Calculated properties

Q: What does optB88-vdW//rev-vdW-DF2 give for the reaction SiH* → H* + Si* on Cu(111) (remark: not checked against measurements)?
A: The reaction energy (each species adsorbed separately) is 0.23 eV.

Task: estimate the r²SCAN+rVV10 result for a free-standing (010) film of 6 cation layers cut from monoclinic (P21/c) Hf0.5Zr0.5O2 (Hf and Zr in alternate planes, with 1 NH3 taken up on each face per 27 Å² cell) (remark: not checked against measurements; sensitive to the arrangement of H; the k-mesh can miss a band edge).
Answer: ionisation energy (face with the higher vacuum level) 6.25 eV, ionisation energy (face with the lower vacuum level) 6.21 eV, electron affinity (face with the higher vacuum level) 2.24 eV, electron affinity (face with the lower vacuum level) 2.20 eV and calculated band gap (counting any surface states) 4.01 eV

Q: What does DFT-r2SCAN give for an O atom (bonded to 2 Ga and 1 Zn; 2.64 Å from the defect) at an O vacancy holding one H (charge +1; as H on metal; the missing O was bonded to 3 Ga; nearest metals Ga at 1.9 Å, Ga at 2.4 Å, Ga at 2.6 Å, Ga at 3.0 Å and Zn at 3.3 Å) in amorphous gallium zinc oxide with an atomic Ga:Zn ratio of 2:1 (remark: such values missed their lab check; a learned potential made the glass; includes a lasting rearrangement of the glass)?
A: The quadrupole coupling C_Q of ¹⁷O is 4.82 MHz and the field-gradient asymmetry η is 0.52.

Task: estimate the DFT-r2SCAN result for an In atom (bonded to 5 O; to 6 O without the defect; 2.10 Å from the defect) at an O vacancy (charge 0; the missing O was bonded to 2 In and 1 Zn; nearest metals Zn at 1.7 Å, In at 1.9 Å, In at 2.1 Å, In at 3.3 Å and Zn at 3.5 Å) in amorphous In-Ga-Zn oxide (In:Ga:Zn = 2:1:3) (remark: not checked against measurements; a learned potential made the glass; it may ionize in a larger cell; with the core hole its sign may differ).
Answer: initial-state In 1s binding-energy shift (relative to its element's mean in the defect-free film) -0.29 eV and initial-state In 1s binding-energy shift (relative to the same atom without the defect) 0.65 eV

Task: estimate the r²SCAN on r²SCAN+rVV10 geometries result for Sr in place of Hf at the 180° domain wall on (010) in polar orthorhombic (Pca21) Hf0.5Zr0.5O2 (with the tetragonal pattern kept and the polar layers in register, cations ordered in planes that alternate along c, charge -2, defect at (0, 0, 0) of the non-polar parent's cell, one defect per 53 Å² of wall, wall moving with oxygen staying in its cation tetrahedron) (remark: not checked against measurements).
Answer: barrier for the same area of wall without the defect 0.158 eV

Task: estimate the r²SCAN+rVV10 result for a 4-layer stack of InSe in AbbA CaaC AccA CbbC stacking (stacking sequence read from the bottom up, capital letters denote anions).
Answer: spacing between the facing atomic planes of layers 1 and 2 (from the bottom) 3.120 Å, spacing between the facing atomic planes of layers 2 and 3 (from the bottom) 3.160 Å and spacing between the facing atomic planes of layers 3 and 4 (from the bottom) 3.120 Å

Task: estimate the r²SCAN+rVV10//rev-vdW-DF2 result for the reaction CH3CH(CH2)O* → CH3CH(CH)O* + H* on Si/Ti-terminated C54-TiSi2(131) (axes a < b < c) (remark: not checked against measurements).
Answer: reaction energy (each species adsorbed separately) 0.45 eV

Task: estimate the non-spin-polarized r²SCAN+rVV10//rev-vdW-DF2 result for the reaction CH3NCH* → CH3NC* + H* on MnP-type RhSi(011) (remark: the same calculation in rev-vdW-DF2 missed its lab check; these minima needn't be the lowest).
Answer: forward barrier from the local minimum just before the transition state 1.319 eV and reverse barrier from the local minimum just after the transition state 0.200 eV

Q: What does transition-state theory on r²SCAN+rVV10 give for the reaction O-H* + InCp → O-In* + CpH (InCp = (cyclopentadienyl)indium) on amorphous SiO2 with 4.1 OH per nm² (1.45 nm² cell, gas at 10 Pa) (remark: this method missed its lab check on sticking probabilities; one patch of a glass that a learned potential made; the adsorbed and transition states count from slightly different forms of the surface; the slab has a lower form)?
A: The Arrhenius activation energy of the reaction from the adsorbed state (250 °C) is 0.71 eV, the log10 of the prefactor of the reaction from the adsorbed state in s⁻¹ (250 °C) is 12.9 and the log10 of the rate constant of the reaction from the adsorbed state in s⁻¹ (250 °C) is 6.1.

Q: What does ωB97M-V/C-PCM//B3LYP-D4 with no outer waters give for the aqueous equilibrium [Al(SO4)(H2O)5]⁺ + SO4²⁻ ⇌ [Al(SO4)2(H2O)4]⁻ + H2O (ligand, in any protonation state: sulfate) (remark: the same calculation in ωB97M-V/SMD missed its lab check)?
A: The log10 of the binding constant at 25 °C is 21.5.

Task: estimate the ωB97M-V//ωB97X-D3(BJ) result for the gas-phase DEA reaction SiH3(OH) + e⁻ → SiH2(OH)⁻ + H (remark: not checked against measurements).
Answer: thermochemical threshold energy at 0 K 2.71 eV

Q: What does HSE06 on r²SCAN geometries give for an O atom (bonded to 2 In and 2 Ga; 3.80 Å from the defect) at interstitial H (charge +1; as a hydroxyl; nearest metals Zn at 2.4 Å, Zn at 2.5 Å, Zn at 2.6 Å, Ga at 2.6 Å and In at 2.6 Å) in amorphous InGaZnO4 generated with a cooling rate of 270 K/ps (remark: such values missed their lab check; a learned potential made the glass)?
A: The quadrupole coupling C_Q of ¹⁷O is 3.34 MHz.